Calculated properties

## Zr<sub>2</sub>CrMn<sub>2</sub>Fe (No. 12)
DFT-PBEsol results
remark: doubtful
E<sub>f</sub>: -0.2 eV atom⁻¹

## BaAg<sub>2</sub>SiS<sub>3</sub>Se (No. 1)
DFT (r2SCAN) results
E<sub>f</sub>: -1.0 eV atom⁻¹

## ordered Mg<sub>0.5</sub>Cd<sub>0.5</sub>S<sub>0.5</sub>Se<sub>0.5</sub> (No. 25)
DFT (LDA) results
E<sub>f</sub>: -1.0 eV atom⁻¹

## NbPd (No. 51)
MACE-MPA-0 (machine-learned potential) results
E<sub>f</sub>: -0.3 eV atom⁻¹

## FeNiSi2 (P4/mmm)
BLYP results
remark: doubtful: it includes the strain energy of another functional's geometry
E<sub>f</sub>: 0.1 eV atom⁻¹

## YZrPb (No. 129)
WC results
remark: doubtful: it includes the strain energy of another functional's geometry
E<sub>f</sub>: -0.5 eV atom⁻¹

## Hf<sub>2</sub>ZrS<sub>2</sub>Te<sub>2</sub>Se<sub>2</sub> (No. 12)
DFT (r2SCAN) results
remark: doubtful: it includes the strain energy of another functional's geometry
E<sub>f</sub>: -1.5 eV atom⁻¹

## TiTaMoRu (No. 99)
DFT-PBEsol results
E<sub>f</sub>: -0.4 eV atom⁻¹

## WAlSe<sub>4</sub> (No. 65)
DFT (r2SCAN) results
E<sub>f</sub>: -0.4 eV atom⁻¹

## Ni2MgSb (Fm-3m)
MACE-MPA-0 (machine-learned potential) results
E<sub>f</sub>: -0.2 eV atom⁻¹

## ZrPb2CGe2 (I-4m2)
hybrid DFT (HSE06) results
E<sub>f</sub>: 0.8 eV atom⁻¹

## ScZn<sub>3</sub>GaSe<sub>6</sub> (No. 160)
DFT (r2SCAN) results
E<sub>f</sub>: -1.0 eV atom⁻¹